Simulation summary

Calculations on a vacancy on Si's site in 4H-SiC (P63mc) (4H polytype, quasi-cubic (k) Si site, charge +2) with PBEsol (partly with r2SCAN force constants) + T-matrix (remark: not checked against measurements; the defect's scattering is probably a little low; a charged defect's resonance can depend on the cell's size; the change in the bonds probably reaches beyond the atoms calculated; rough, as its electronic state depends on the k-points; a lower structure may have been missed; this charge state may not be the stable one; sensitive to a small gap between the defect's levels) yield a lowest resonance frequency of phonon scattering from scattering phase shifts, sharp and broad resonances alike of 7.3 THz.
Calculations on an O atom (neighbours Ga at 1.79 Å (which has 4 O), Zn at 1.97 Å (4 O), In at 2.06 Å (5 O); 2.7 Å from the defect) at an O vacancy (charge +2; the missing O was bonded to 2 Ga and 1 Zn; nearest metals Zn at 2.6 Å, Ga at 2.9 Å, Ga at 3.0 Å, Zn at 3.1 Å and Zn at 3.2 Å) in amorphous In-Ga-Zn oxide (In:Ga:Zn = 1:1:2) (1 eV broadening, energy scale calibrated to ZnO's measured peak) with r2SCAN with half a core hole (remark: not checked against measurements; a learned potential made the glass; includes a lasting rearrangement of the glass) yield an O K-edge absorption cross section at the 1st of 3 peaks of 1.16 Mb, an O K-edge absorption cross section at the 2nd of 3 peaks of 0.44 Mb and a σ_peak (O K-edge XAS, peak 3 of 3) of 0.49 Mb.
Calculations on an In atom (bonded to 5 O; to 6 O without the defect; 1.85 Å from the defect) at an O vacancy (charge 0; the missing O was bonded to 4 In; nearest metals In at 1.8 Å, In at 1.9 Å, In at 1.9 Å, In at 3.6 Å and In at 3.7 Å) in amorphous indium gallium zinc oxide with an atomic ratio of In:Ga:Zn = 5:1:3 with r2SCAN (remark: such values missed their lab check, which had only other elements; a learned potential made the glass) yield a C_Q (e²qQ/h) of ¹¹⁵In of -234 MHz and an EFG asymmetry parameter η of 0.59.
With r2SCAN+rVV10, we obtain for an O dangling bond (backed by one Si) with Cl in place of the O near the interface of amorphous SiO2 on monolayer MoS2 (0.5 Å into the amorphous SiO2 from interface 1) (remark: one site in one model; not checked against measurements) a passivation reaction energy (negative if exothermic) exchanging atoms with Cl2 molecules and O2 molecules (Fermi level at mid-gap of monolayer MoS2) of -0.64 eV.
With r2SCAN, we obtain for Sn on Ga's site at the As core of the 30° Shockley partial in GaAs (F-43m) (Burgers vector 1/6⟨112⟩, line along ⟨110⟩, glide plane (111), core structure: glide set, with its core atoms paired along the line, one defect per 16.0 Å of line) (remark: this method missed its lab check in Si; the core shifts or is rebuilt, so it depends on the defects' spacing; includes the potential of a charged line, which depends on the cell) an E_b to the dislocation (E_b > 0 attractive), E_F at midgap, q_core = -1, q_bulk = +1 of 0.14 eV and a dislocation binding energy of the defect with charge +1, positive if attractive of -0.01 eV.
With rev-vdW-DF2, we obtain for the reaction NH3* + Cl* → NH2* + HCl* on Al-terminated NiAl(100) (remark: a reactant or product has no intact minimum) a nitrogen-hydrogen distance in the activated complex (bond being broken) of 1.74 Å, a d(H–Cl) at the transition state for the incipient bond of 1.39 Å, an imaginary frequency of the transition state (magnitude, rigid slab) of 210 cm^-1, a net Bader charge on the adsorbate in the activated complex of -0.96 e and a ZPE difference between transition state and initial state of -0.15 eV.
Calculations on the gas-phase abstraction step [Ni(dmap)2] + CH3 → [Ni(CH3N(CH3)CHCH(CH3)O)(dmap)] + CH4 (dmap: 1-dimethylamino-2-propoxide) with PW6B95-D3(BJ)//ωB97X-D3(BJ) (ωB97X-V for some structures) (remark: the same calculation in ωB97M-V missed its lab check on transition metals' reaction enthalpies; spin-contaminated) yield a ΔH of reaction at 298 K of -67.0 kJ/mol.
Calculations on SiH3Cl(ads) → SiH2Cl(ads) + H(ads) on Mo3Si(110) (Si termination, Si precoverage 8.9 nm⁻²) (simulation cell of 1.35 nm² in the surface plane) with rev-vdW-DF2 (remark: this method missed its lab check on clean surfaces' barriers) yield an E_a from the adsorbed reactant of 0.46 eV, a reverse activation energy relative to the separately adsorbed products of 1.38 eV and a transition-state energy relative to the gas-phase reactant of 0.06 eV.
With rev-vdW-DF2, we obtain for CHC* on Al/Cu-terminated θ-CuAl2(101) (simulation cell of 1.41 nm² in the surface plane) (remark: the surface itself rearranges; lies above a mixture of thinner and denser layers in rev-vdW-DF2) a work function at a coverage of 7.1 per nm² of 3.83 eV, a mean Bader charge per adsorbate at 7.1 per nm² of -2.03 e, a work function at a coverage of 9.9 per nm² of 3.39 eV and a mean Bader charge per adsorbate at 9.9 per nm² of -1.61 e.
With PBEsol on HSE06 geometries, we obtain for the complex formed by a Zr substitutional on Al and a Ca substitutional on Al in wurtzite aluminum nitride (P6_3mc, hexagonal) (charge -1, spin 1/2, about Cs symmetry, nucleus: N with 2 Al at 1.81 Å, 1 Zr at 2.09 Å and 1 Ca at 2.21 Å, 2.09 Å from the atom with the most spin) a ¹⁴N isotropic hyperfine coupling constant of -0.12 MHz, a ¹⁴N dipolar HFCC A_dip (A∥ = A_iso + 2A_dip) of 1.70 MHz, a ¹⁴N nuclear quadrupole coupling constant of -0.93 MHz and an atomic spin population (Voronoi partitioning) of 0.051 electrons.
With RPBE//r2SCAN+rVV10, we obtain for the etch step *HfF2 + HF(g) → *HfF2-F + H (on 1 O), where F is shared with Hf (HF splitting its H-F bond; once the site has reacted with 2 HF) on clean m-HfO2(001) (lateral cell area of 1.06 nm²) (remark: not checked against measurements; the product is barely a minimum; the surface is metastable, as it has a lower form) an energy of reaction, separated reactants to product of 0.06 eV.
Calculations on Fe migration by the vacancy mechanism in ZrB2 (P6/mmm) (on Zr's site, paired with a vacancy of Zr, rich limits set by the pure elements or spontaneous vacancies, ignoring other compounds) with RPBE on r2SCAN geometries (remark: the same calculation in r2SCAN missed its lab check; may not be converged with the cell's size; diffusion in real samples may be far faster) yield an activation energy for diffusion including vacancy formation in the zirconium-rich limit of 9.52 eV and an activation energy for diffusion including vacancy formation in the boron-rich limit of 6.53 eV.